DFT results

delta-Mn2GeO4 was studied in r2SCAN+U, where its n(O 2p) per atom summed over filled states equals 5.1 and its O 2p-band center vs. VBM (occupied states) equals -4.41 eV.
Sr8Au2N (C2/m, monoclinic) was studied in r2SCAN+rVV10, where its n(Au 5d) per atom summed over filled states equals 9.9, its occupied Au 5d band centre relative to EF equals -4.83 eV, its n(N 2p) per atom summed over filled states equals 4.9 and its occupied N 2p band centre relative to EF equals -2.19 eV.
Within r2SCAN meta-GGA, PaRuB4 (Cmmm) is found to have a n(Pa 6d) per atom summed over filled states of 2.8, an occupied Pa 6d band centre relative to EF of -4.78 eV, a n(Pa 5f) per atom summed over filled states of 1.7, an occupied Pa 5f band centre relative to EF of -1.95 eV, a n(Ru 4d) per atom summed over filled states of 6.9 and an occupied Ru 4d band centre relative to EF of -3.60 eV.
VW2B2 (P4/mbm) was studied in r2SCAN meta-GGA, where its n(V 3d) per atom summed over filled states equals 3.9, its occupied V 3d band centre relative to EF equals -2.65 eV, its n(W 5d) per atom summed over filled states equals 4.9, its occupied W 5d band centre relative to EF equals -4.04 eV, its n(B 2p) per atom summed over filled states equals 2.6 and its occupied B 2p band centre relative to EF equals -5.14 eV.
Within r2SCAN+rVV10, C17H18O4S (P21, monoclinic) is found to have a n(C 2p) per atom summed over filled states of 2.9, a C 2p-band center vs. VBM (occupied states) of -4.35 eV, a n(H 1s) per atom summed over filled states of 0.7, a H 1s-band center vs. VBM (occupied states) of -5.08 eV, a n(O 2p) per atom summed over filled states of 4.7 and an O 2p-band center vs. VBM (occupied states) of -3.86 eV.
Within r2SCAN meta-GGA, In2Ga3Sn2 (P-1, triclinic) is found to have a n(Ga 4p) per atom summed over filled states of 2.1, an occupied Ga 4p band centre relative to EF of -3.81 eV, a n(Sn 5s) per atom summed over filled states of 1.4, an occupied Sn 5s band centre relative to EF of -6.76 eV, a n(Sn 5p) per atom summed over filled states of 2.3 and an occupied Sn 5p band centre relative to EF of -2.95 eV.
Within r2SCAN meta-GGA, Ba2CdIrO6 (Fm-3m, cubic) is found to have a n(Ba 5p) per atom summed over filled states of 5.9, a Ba 5p-band center vs. VBM (occupied states) of -11.34 eV, a n(Cd 4d) per atom summed over filled states of 9.9, a Cd 4d-band center vs. VBM (occupied states) of -7.18 eV, a n(Ir 5d) per atom summed over filled states of 6.0 and an Ir 5d-band center vs. VBM (occupied states) of -4.99 eV.
ZrPd4Zn5 (P4/mmm) was studied in r2SCAN meta-GGA, where its n(Zr 4d) per atom summed over filled states equals 3.5, its occupied Zr 4d band centre relative to EF equals -1.62 eV, its n(Pd 4d) per atom summed over filled states equals 9.6, its occupied Pd 4d band centre relative to EF equals -3.28 eV, its n(Zn 3d) per atom summed over filled states equals 10 and its occupied Zn 3d band centre relative to EF equals -7.41 eV.
MgRh2B (Pmma, orthorhombic) was studied in r2SCAN meta-GGA, where its n(Rh 4d) per atom summed over filled states equals 8.4, its occupied Rh 4d band centre relative to EF equals -2.76 eV, its n(B 2p) per atom summed over filled states equals 2.4 and its occupied B 2p band centre relative to EF equals -4.56 eV.
CsC4O3N2H4I (P-1) was studied in r2SCAN meta-GGA, where its n(N 2p) per atom summed over filled states equals 3.5, its N 2p-band center vs. VBM (occupied states) equals -6.37 eV, its n(H 1s) per atom summed over filled states equals 0.6, its H 1s-band center vs. VBM (occupied states) equals -7.14 eV, its n(I 5p) per atom summed over filled states equals 5.7 and its I 5p-band center vs. VBM (occupied states) equals -0.35 eV.
Within r2SCAN meta-GGA, SrGa2(SeO3)4 (P-1, triclinic) is found to have a n(O 2p) per atom summed over filled states of 4.9 and an O 2p-band center vs. VBM (occupied states) of -2.63 eV.
Within r2SCAN+U, CdInPuCl6 (P-31c, trigonal) is found to have a n(Cd 4d) per atom summed over filled states of 10, a Cd 4d-band center vs. VBM (occupied states) of -7.86 eV, a n(In 5s) per atom summed over filled states of 1.9, an In 5s-band center vs. VBM (occupied states) of -1.93 eV, a n(In 5p) per atom summed over filled states of 0.6 and a n(Pu 6d) per atom summed over filled states of 1.7.
Ca2RuCu3Ge4 (P-4m2, tetragonal) was studied in r2SCAN meta-GGA, where its n(Ru 4d) per atom summed over filled states equals 7.6, its occupied Ru 4d band centre relative to EF equals -2.44 eV, its n(Cu 3d) per atom summed over filled states equals 9.7, its occupied Cu 3d band centre relative to EF equals -3.70 eV, its n(Ge 4s) per atom summed over filled states equals 1.6 and its occupied Ge 4s band centre relative to EF equals -8.90 eV.
AgCuCo2F8 (Cmmm, orthorhombic) was studied in r2SCAN+U, where its n(Ag 4d) per atom summed over filled states equals 9.5, its occupied Ag 4d band centre relative to EF equals -2.21 eV, its n(Cu 3d) per atom summed over filled states equals 9.0, its occupied Cu 3d band centre relative to EF equals -3.13 eV, its n(Co 3d) per atom summed over filled states equals 7.1 and its occupied Co 3d band centre relative to EF equals -2.73 eV.
Zr2Co (Immm, orthorhombic) was studied in r2SCAN meta-GGA, where its n(Zr 4d) per atom summed over filled states equals 3.1, its occupied Zr 4d band centre relative to EF equals -1.86 eV, its n(Co 3d) per atom summed over filled states equals 7.9 and its occupied Co 3d band centre relative to EF equals -2.03 eV.
RbCuTiSe2S (Cmcm, orthorhombic) was studied in r2SCAN meta-GGA, where its n(Rb 4p) per atom summed over filled states equals 6.0, its occupied Rb 4p band centre relative to EF equals -11.69 eV, its n(Cu 3d) per atom summed over filled states equals 9.6, its occupied Cu 3d band centre relative to EF equals -2.87 eV, its n(Ti 3d) per atom summed over filled states equals 2.6 and its occupied Ti 3d band centre relative to EF equals -3.18 eV.
Gd2Zr2O7 (C2/m, monoclinic) was studied in r2SCAN meta-GGA, where its n(Gd 5d) per atom summed over filled states equals 1.2, its Gd 5d-band center vs. VBM (occupied states) equals -2.09 eV, its n(Gd 4f) per atom summed over filled states equals 7.1, its Gd 4f-band center vs. VBM (occupied states) equals -1.81 eV, its n(Zr 4d) per atom summed over filled states equals 1.8 and its Zr 4d-band center vs. VBM (occupied states) equals -2.33 eV.
Within r2SCAN meta-GGA, Co2PdGe2 (P4/mbm, tetragonal) is found to have a n(Ge 4p) per atom summed over filled states of 2.9 and an occupied Ge 4p band centre relative to EF of -4.57 eV.
Au(H5O2)(NO3)4·H2O (C2/c) was studied in r2SCAN+rVV10, where its n(Au 5d) per atom summed over filled states equals 8.9, its Au 5d-band center vs. VBM (occupied states) equals -3.22 eV, its n(N 2p) per atom summed over filled states equals 1.8, its N 2p-band center vs. VBM (occupied states) equals -7.75 eV, its n(H 1s) per atom summed over filled states equals 0.4 and its H 1s-band center vs. VBM (occupied states) equals -7.25 eV.
Zr6VSb2 (P-62m, hexagonal) was studied in r2SCAN meta-GGA, where its n(Sb 5p) per atom summed over filled states equals 3.7 and its occupied Sb 5p band centre relative to EF equals -3.62 eV.
Within r2SCAN+rVV10, Th6PdSb2 (P-62m) is found to have a n(Th 6d) per atom summed over filled states of 2.9, an occupied Th 6d band centre relative to EF of -1.84 eV, a n(Th 5f) per atom summed over filled states of 0.4, an occupied Th 5f band centre relative to EF of -1.29 eV, a n(Pd 4d) per atom summed over filled states of 9.0 and an occupied Pd 4d band centre relative to EF of -4.13 eV.
La2Ru7B8 (P42/m, tetragonal) was studied in r2SCAN meta-GGA, where its n(B 2p) per atom summed over filled states equals 2.4 and its occupied B 2p band centre relative to EF equals -4.99 eV.
Within r2SCAN+U, Tl2CuNiF6 (P4/mmm, tetragonal) is found to have a n(Ni 3d) per atom summed over filled states of 8.1, a Ni 3d-band center vs. VBM (occupied states) of -2.47 eV, a n(F 2p) per atom summed over filled states of 5.7 and a F 2p-band center vs. VBM (occupied states) of -3.62 eV.
Within r2SCAN+rVV10, KBiCdBr6 (P-31c, trigonal) is found to have a n(K 3p) per atom summed over filled states of 6.0, a K 3p-band center vs. VBM (occupied states) of -11.88 eV, a n(Bi 6s) per atom summed over filled states of 2.0, a Bi 6s-band center vs. VBM (occupied states) of -9.09 eV, a n(Bi 6p) per atom summed over filled states of 2.0 and a n(Cd 4d) per atom summed over filled states of 10.